Calculations on the AuGa2 (C1) structure at a richness in gallium of 0.5 with PBE surface energies in the Wulff construction yield a {100} facet fraction of 0.0 % and a dominant facet fraction of 55.3 %.
With GGA-PBE, we obtain for CrB-type RuTh a mass density of 12.28 g cm⁻³, a ΔE vs. competing phases of -101 meV per atom, a cohesive energy (E_coh) of 7.03 eV per atom and a D(E_F) of 0.63 per eV per atom.
With PBE, we obtain for the cation-first Al3GaP2As2/Ga4PAs3 interface with Ga4PAs3 under +0% strain (remark: positive if it keeps its carrier in the second material) a ΔE_v of 0.450 eV and a conduction-band discontinuity ΔE_C of 0.0260 eV.
With HSE, we obtain for CuAlSeS (I212121) a computed E_g^dir of 2.66 eV.
With GGA-PBE, we obtain for the (010) surface of B33 HfPt (Cmcm) an E_surf of 1.7 J/m2.
With GGA-PBE, we obtain for the (110) surface of Pd3Pb (Pm-3m) an E_surf of 1.1 J/m2.
Calculations on Ca2SbBr (I4_1/amd, tetragonal) with r²SCAN yield a computed energy gap of 1.5 eV.
With r2SCAN+rVV10, we obtain for a (001) slab of Ce2N2Te (I4/mmm, tetragonal) an E_surf of 0.8 J/m2.
Calculations on Al2O3: α-Al2O3 with 1 C and 1 H added, and 1 Al and 2 O removed, in charge state +2, structure 895871 with PBEsol yield a total energy change from the initial state of 0.03 eV.
With r²SCAN, we obtain for SiC: 4H-SiC with 1 Al and 3 C added, and 3 Si removed, structure dd85b5 a total energy change from the initial state of -13.91 eV.
With r²SCAN, we obtain for a (10-12) slab of CuLuS2 (P3m1, trigonal) an E_surf of 0.6 J/m2.
Calculations on Rh2CaP2 (I4/mmm, tetragonal) with r²SCAN yield a mass density of 6.57 g cm⁻³, a ΔE vs. competing phases of 33 meV per atom, a cohesive energy (E_coh) of 5.01 eV per atom and a D(E_F) of 0.62 per eV per atom.
With r²SCAN, we obtain for BiNi4Sb3 (Pmm2, orthorhombic) a computed energy gap of 0.0 eV.
Calculations on the (201) surface of HfZr2 (C2/m) with r²SCAN yield a work function Φ of 3.1 eV.
Calculations on AcGaSi (Cmcm) with r²SCAN yield a cell volume per atom of 24 Å³ per atom.
With r²SCAN, we obtain for Heusler MnNi2Ge a mass density of 8.48 g cm⁻³, a ΔE vs. competing phases of 18 meV per atom, a cohesive energy (E_coh) of 4.39 eV per atom and a D(E_F) of 0.52 per eV per atom.
In the lab, Al (Fm-3m) shows a work function of 4.28 eV (clean metal electrode). With GGA-PBE, we obtain for a (311) slab of Al (aluminum) a work function Φ of 4.2 eV.
With r2SCAN+D4, we obtain for a (001) slab of ThSbCl (P4/nmm, tetragonal) an E_surf of 0.5 J/m2.
Calculations on a (100) slab of face-centered cubic thorium with GGA-PBE yield an E_surf of 1.1 J/m2.
Calculations on MoTi4C3N2 (R-3m, rhombohedral) with r²SCAN yield a formation energy per atom of -1.2 eV per atom.
Calculations on BN: monolayer hexagonal BN with 1 C, 1 O and 1 H added, and 1 B and 2 N removed, structure 36d8c9 with r²SCAN yield a total energy change from the initial state of -2.88 eV.
Calculations on GaIr3Ba2 (Pmma, orthorhombic) with a learned potential, on a structure that the potential relaxed and DFT didn't yield a mean atomic volume of the structure optimised with a machine-learned potential and not with DFT of 25.92 Å³ per atom, a MLIP formation energy (MLIP-relaxed structure, no DFT relaxation) of -0.123 eV per atom and an energy relative to competing phases from a machine-learning potential, on a geometry optimized with the potential but not with DFT of 191 meV per atom.
With r²SCAN, we obtain for ReWAlO8 (P2_1/m, monoclinic) a mass density of 5.47 g cm⁻³ and a cohesive energy (E_coh) of 6.08 eV per atom.
Calculations on HgKSbSe3 (P2_1/c, monoclinic) with r2SCAN+rVV10 yield a mass density of 5.60 g cm⁻³ and a cohesive energy (E_coh) of 2.71 eV per atom.